When a metal with a share of the trapped electrons at interstitial H (charge -1; with two electrons trapped on metals) in amorphous In-Ga-Zn-O (In:Ga:Zn = 5:1:3) is calculated with r2SCAN ΔSCF (remark: not checked against measurements; a learned potential made the glass; without the cell's charged background, about 0.2 eV higher per unit of positive charge; most sites may ionize in a larger cell; most sites include a lasting rearrangement of the glass; most sites are probably less stable than at charge +1), the core-level Zn 2p binding-energy shift (relative to its element's mean in the defect-free film, mean over 5 sites where that is Zn) is 0.00 eV, the core-level Zn 2p binding-energy shift (relative to its element's mean in the defect-free film, lowest of 5 sites where that is Zn) is -0.09 eV and the core-level Zn 2p binding-energy shift (relative to its element's mean in the defect-free film, highest of 5 sites where that is Zn) is 0.12 eV.
When a Zn atom (with a share of the trapped electrons; neighbours O at 2.02, 2.02 and 2.03 Å; nearest metal In at 2.50 Å; 5.41 Å from the defect) at an O vacancy holding one H (charge -1; as H on metal; the missing O was bonded to 1 In and 3 Zn; nearest metals Zn at 1.7 Å, Zn at 1.9 Å, Zn at 2.6 Å, In at 3.1 Å and Ga at 3.3 Å) in amorphous InGaZnO4 is calculated with LAK ΔSCF on r2SCAN geometries (remark: not checked against measurements; a learned potential made the glass; metals trap two of the electrons, and in HSE06 such forms are almost never as stable as charge +1; without the cell's charged background, about 0.2 eV higher per unit of positive charge), the core-level Zn 2p binding-energy shift (relative to its element's mean in the defect-free film) is 0.19 eV.
We ran HSE06 ΔSCF on r2SCAN geometries on a Zn atom (neighbours O at 1.91, 1.96 and 2.02 Å; H at 1.65 Å; nearest metal Zn at 3.01 Å; 1.65 Å from the defect) at an O vacancy holding two H (charge 0; as two H on metals; the missing O was bonded to 4 Zn; nearest metals Zn at 1.9 Å, Zn at 2.0 Å, Zn at 2.1 Å, Zn at 2.1 Å and Zn at 3.7 Å) in amorphous In-Ga-Zn oxide (In:Ga:Zn = 1:1:4) (remark: not checked against measurements; a learned potential made the glass; includes a lasting rearrangement of the glass) and found that its core-level Zn 2p binding-energy shift (relative to its element's mean in the defect-free film) is -0.21 eV.
When a Zn atom (neighbours O at 1.88, 1.94 and 2.11 Å; H at 1.62 Å; nearest metal Zn at 2.72 Å; 1.62 Å from the defect) at interstitial H (charge -1; as H on metal; nearest metals Zn at 1.6 Å, In at 2.0 Å, Zn at 3.0 Å, Ga at 3.1 Å and Zn at 3.2 Å) in amorphous In-Ga-Zn oxide (In:Ga:Zn = 5:1:6) is calculated with LAK ΔSCF on r2SCAN geometries (remark: not checked against measurements; a learned potential made the glass; usually not the lowest form at this charge; without the cell's charged background, about 0.2 eV higher per unit of positive charge), the core-level Zn 2p binding-energy shift (relative to its element's mean in the defect-free film) is 0.03 eV.
We ran HSE06 ΔSCF on r2SCAN geometries on the nearest metal to an H on metal at an O vacancy holding two H (charge +2) in amorphous In-Ga-Zn-O (In:Ga:Zn = 1:1:2) (remark: not checked against measurements; a learned potential made the glass; without the cell's charged background, about 0.2 eV higher per unit of positive charge; some sites include a lasting rearrangement of the glass) and found that its core-level Zn 2p binding-energy shift (relative to its element's mean in the defect-free film, mean over 4 sites where that is Zn) is 0.42 eV, its core-level Zn 2p binding-energy shift (relative to its element's mean in the defect-free film, lowest of 4 sites where that is Zn) is 0.02 eV and its core-level Zn 2p binding-energy shift (relative to its element's mean in the defect-free film, highest of 4 sites where that is Zn) is 0.63 eV.
When a metal with a share of the trapped electrons at an O vacancy (charge 0) in amorphous In-Ga-Zn-O (In:Ga:Zn = 1:3:6) is calculated with LAK ΔSCF on r2SCAN geometries (remark: not checked against measurements; a learned potential made the glass; some sites include a lasting rearrangement of the glass), the core-level Zn 2p binding-energy shift (relative to its element's mean in the defect-free film, mean over 8 sites where that is Zn) is 0.12 eV, the core-level Zn 2p binding-energy shift (relative to its element's mean in the defect-free film, lowest of 8 sites where that is Zn) is -0.21 eV, the core-level Zn 2p binding-energy shift (relative to its element's mean in the defect-free film, highest of 8 sites where that is Zn) is 0.33 eV and the scatter (1σ) of the core-level Zn 2p binding-energy shift (over 8 sites where that is Zn) is 0.21 eV.
When a Zn atom (bonded to 4 O at 1.97 to 2.06 Å; 2.5 Å from the defect's centre; 2.1 Å into the amorphous InGaZnO4 from the interface) at interstitial H (charge +1; 0.1 Å into the amorphous InGaZnO4 from the interface) in a stack of atomistic model 2 of the all-amorphous SiO2-on-InGaZnO4 stack is calculated with r2SCAN ΔSCF on HSE06 geometries (remark: atoms' shifts narrowly missed their lab check; one small model of the interface), the core-level Zn 2p binding-energy shift (relative to the mean line inside the amorphous InGaZnO4 without the defect) is 1.39 eV.
When a Zn atom (neighbours O at 1.94, 1.96, 1.98 and 2.02 Å; nearest metal Zn at 2.92 Å) in amorphous ternary oxide containing indium and zinc in a mole ratio of 1 to 3 (undefected host, quenched structure no. 2) is calculated with LAK ΔSCF on r2SCAN geometries (remark: not checked against measurements; a learned potential made the glass), the core-level Zn 2p binding-energy shift (relative to its element's mean in the defect-free film) is 0.13 eV.
When a Zn atom (neighbours O at 1.93, 1.94, 2.02 and 2.04 Å; nearest metal In at 3.08 Å) in amorphous ternary oxide containing indium and zinc in a mole ratio of 5 to 1 (undefected host, quenched structure no. 1) is calculated with r2SCAN ΔSCF (remark: not checked against measurements; a learned potential made the glass), the core-level Zn 2p binding-energy shift (relative to its element's mean in the defect-free film) is 0.16 eV.
We ran PBEsol ΔSCF on r2SCAN geometries on Zn_i-S_O in wurtzite ZnO (charge +2, atom: Zn with 5 O at 2.01 to 2.51 Å, 1 S at 2.40 Å and 6 Zn at 2.46 to 2.69 Å, part of the defect) (remark: such values missed their lab check, which had only other elements) and found that its core-level Zn 2p binding-energy shift (relative to the perfect crystal) is 2.04 eV.
We ran LAK ΔSCF on r2SCAN geometries on a Zn atom (neighbours O at 1.94, 1.94 and 1.96 Å; H at 1.74 Å; nearest metal Zn at 3.14 Å; 1.74 Å from the defect) at an O vacancy holding one H (charge +1; as H on metal; the missing O was bonded to 1 In, 2 Ga and 1 Zn; nearest metals Zn at 1.9 Å, In at 2.0 Å, Ga at 2.4 Å, Ga at 2.9 Å and Ga at 3.2 Å) in amorphous In-Ga-Zn-O (In:Ga:Zn = 1:2:1) (remark: not checked against measurements; a learned potential made the glass; includes a lasting rearrangement of the glass; without the cell's charged background, about 0.2 eV higher per unit of positive charge) and found that its core-level Zn 2p binding-energy shift (relative to its element's mean in the defect-free film) is -0.29 eV.
When a Zn atom (neighbours O at 1.92, 2.01, 2.05, 2.12 and 2.32 Å; nearest metal Zn at 3.03 Å; 2.64 Å from the defect) at interstitial H (charge +1; as a hydroxyl; nearest metals Zn at 2.3 Å, Zn at 2.6 Å, Zn at 2.7 Å, In at 2.8 Å and In at 2.8 Å) in amorphous In-Ga-Zn-O (In:Ga:Zn = 4:2:3) is calculated with r2SCAN ΔSCF (remark: not checked against measurements; a learned potential made the glass; without the cell's charged background, about 0.2 eV higher per unit of positive charge), the core-level Zn 2p binding-energy shift (relative to its element's mean in the defect-free film) is -0.01 eV.